First-principles data

Compound & Symmetry & Case & Method & Remark & Overall reaction energy per atom removed [eV] \\
\hline
periodic bulk crystal of Ga₂O₃ & C2/m & etch reaction 1/2 Ga2O3(s) + 3 HCl(g) + 2 N2H4(g) → GaCl3(N2H4)2(g) + 1.5 H2O(g) & HSE06-D3(BJ)//r2SCAN+rVV10 & only r2SCAN+rVV10 has a lab check's verdict & -2.44 \\
periodic bulk crystal of NiO & Fm-3m & etch reaction NiO(s) + 2 HCl(g) + 2 CO(g) → NiCl2(CO)2(g) + H2O(g) & ωB97M-V//r2SCAN+rVV10 & only r2SCAN+rVV10 has a lab check's verdict & -0.02 \\
ZnF₂(101) facet & - & reaction Zn* + 2 F* + 2 Sn(acac)2(g) → Zn vacancy + Zn(acac)2(g) + 2 SnF(acac)(g) at a top Zn atom (originally bonded to 5 F), 1.32 nm² supercell & RPBE//r2SCAN+rVV10 & r2SCAN+rVV10 missed its lab check on which materials etch & 0.40 \\
adatom on Ni(111) & - & reaction Ni* + 2 HCl(g) + CO(g) → NiCl2(CO)(g) + H2(g) at the added Ni atom (originally bonded to 3 Ni), 1.30 nm² supercell & rev-vdW-DF2//r2SCAN+rVV10 & not checked against measurements; another spin state is close in energy & -0.57 \\
bulk CuBr & F-43m & etch reaction CuBr(s) + PMe3(g) → CuBr(PMe3)(g) & HSE06-D3(BJ)//r2SCAN+rVV10 & only r2SCAN+rVV10 has a lab check's verdict & 0.33 \\
bulk GaF3 & R-3c & etch reaction GaF3(s) + 3 CH3SH(g) → Ga(SCH3)3(g) + 3 HF(g) & HSE06-D3(BJ)//r2SCAN+rVV10 & only r2SCAN+rVV10 has a lab check's verdict & 1.83 \\
(100) surface of β-ZrF₄ & - & reaction Zr* + 4 F* + 2 Htfac(g) → Zr vacancy + ZrF2(tfac)2(g) + 2 HF(g) (tfac = trifluoroacetylacetonate) at a top Zr atom (originally bonded to 6 F), 1.54 nm² supercell & RPBE//r2SCAN+rVV10 & r2SCAN+rVV10 missed its lab check on which materials etch & 1.09 \\
adatom on W(110) & - & reaction W* + 2 CO(g) → W(CO)2(g) at the added W atom (originally bonded to 4 W), 1.77 nm² supercell & r2SCAN+rVV10 & not checked against measurements & 3.29 \\
fluorinated (1̄11) surface of monoclinic HfO₂ with 18.3 F atoms per nm² & - & reaction Hf* + 4 F* + 2 CH3CN(g) → Hf vacancy + HfF4(CH3CN)2(g) at a top Hf atom (originally bonded to 6 F; already out on the surface, 6.3 Å from its lattice site), on a reconstructed surface, cell area 1.31 nm² & ωB97M-V//r2SCAN+rVV10 & not checked against measurements; the surface has many rebuilt forms, and lower ones may exist; the surface is metastable, as it has a lower form & 1.23 \\
periodic bulk crystal of SnF₄ & I4/mmm & etch reaction SnF4(s) + 2 H2O(g) → SnF2(OH)2(g) + 2 HF(g) & RPBE//r2SCAN+rVV10 & only r2SCAN+rVV10 has a lab check's verdict & 0.77 \\
bulk InF3 & R-3c & etch reaction InF3(s) + 3 Hdmae(g) → In(dmae)3(g) + 3 HF(g) (dmae = 2-dimethylaminoethoxide) & HSE06-D3(BJ)//r2SCAN+rVV10 & only r2SCAN+rVV10 has a lab check's verdict & 2.54 \\
bulk La2O3 & P-3m1 & etch reaction 1/2 La2O3(s) + 3 HCl(g) + 2 pyridine(g) → LaCl3(py)2(g) + 1.5 H2O(g) (py = pyridine) & rev-vdW-DF2//r2SCAN+rVV10 & only r2SCAN+rVV10 has a lab check's verdict & -1.83 \\
fluorine-terminated rutile SnO₂(110) at 9.3 F nm⁻² & - & reaction Sn* + 4 F* + 4 CH3SH(g) → Sn vacancy + Sn(SCH3)4(g) + 4 HF(g) at a top Sn atom (originally bonded to 5 O and 1 F), 1.29 nm² supercell & RPBE//r2SCAN+rVV10 & r2SCAN+rVV10 missed its lab check on which materials etch; sensitive to the slab's thickness & 2.37 \\
NiCl₂(101̄4) with one added NiCl₂ unit & - & reaction Ni* + 2 Cl* + THF(g) → NiCl2(THF)(g) at the added Ni atom (originally bonded to 4 Cl), 1.44 nm² supercell & r2SCAN+rVV10 & not checked against measurements & 0.41 \\
FeF₃(011̄2) at its fivefold site & - & reaction Fe* + 3 F* + 2 Al(CH3)3(g) → Fe vacancy + FeF(CH3)2(g) + 2 AlF(CH3)2(g) at a top Fe atom (originally bonded to 5 F), 1.33 nm² supercell & ωB97M-V//r2SCAN+rVV10 & r2SCAN+rVV10 missed its lab check on which materials etch & 3.15 \\
α-AlF3(01-12) at its sixfold site & - & reaction Al* + 3 F* + en(g) → Al vacancy + AlF3(en)(g) (en = ethylenediamine) at a top Al atom (originally bonded to 6 F), 1.92 nm² cell & r2SCAN+rVV10 & not checked against measurements & 3.57 \\
β-ZrF₄(100) + 1 ZrF₄ unit & - & reaction Zr* + 4 F* + 4 H2O(g) → Zr(OH)4(g) + 4 HF(g) at the added Zr atom (originally bonded to 6 F), 1.54 nm² supercell & r2SCAN+rVV10 & this method missed its lab check on which materials etch & 4.42 \\
sixfold-coordinated site on ScF₃(100) & - & reaction Sc* + 3 F* + HNMe2(g) → Sc vacancy + ScF2(NMe2)(g) + HF(g) at a top Sc atom (originally bonded to 6 F), 1.62 nm² supercell & r2SCAN+rVV10 & this method missed its lab check on which materials etch; includes a rearrangement of the surface; the vacancy's form may be peculiar to r2SCAN+rVV10 & 5.79 \\
periodic bulk crystal of LaCl₃ & P63/m & etch reaction LaCl3(s) + Hdmae(g) → LaCl2(dmae)(g) + HCl(g) (dmae = 2-dimethylaminoethoxide) & ωB97M-V//r2SCAN+rVV10 & only r2SCAN+rVV10 has a lab check's verdict & 3.40 \\
periodic bulk crystal of CuCl₂ & C2/m & etch reaction CuCl2(s) + CF3COOH(g) → CuCl(CF3COO)(g) + HCl(g) & rev-vdW-DF2//r2SCAN+rVV10 & only r2SCAN+rVV10 has a lab check's verdict & 1.80 \\
fluorinated bixbyite Y₂O₃(111) with 3.1 F/nm² & - & reaction Y* + 3 F* + 2 PMe3(g) → Y vacancy + YF3(PMe3)2(g) at a top Y atom (originally bonded to 3 O and 3 F), 1.94 nm² supercell & HSE06-D3(BJ)//r2SCAN+rVV10 & not checked against measurements & 6.42 \\
periodic bulk crystal of PbF₂ & Fm-3m & etch reaction PbF2(s) + 2 Hacac(g) → Pb(acac)2(g) + 2 HF(g) & ωB97M-V//r2SCAN+rVV10 & only r2SCAN+rVV10 has a lab check's verdict & 2.07 \\
MnCl₂(101̄4) facet & - & reaction Mn* + 2 Cl* + SMe2(g) → Mn vacancy + MnCl2(SMe2)(g) at a top Mn atom (originally bonded to 5 Cl), 1.58 nm² supercell & ωB97M-V//r2SCAN+rVV10 & not checked against measurements & 2.15 \\
CrF3(01-12) at its fivefold site & - & reaction Cr* + 3 F* + Hacac(g) → Cr vacancy + CrF2(acac)(g) + HF(g) at a top Cr atom (originally bonded to 5 F), 1.27 nm² cell & rev-vdW-DF2//r2SCAN+rVV10 & r2SCAN+rVV10 missed its lab check on which materials etch; includes a rearrangement of the surface; its electronic state is in doubt & 4.34 \\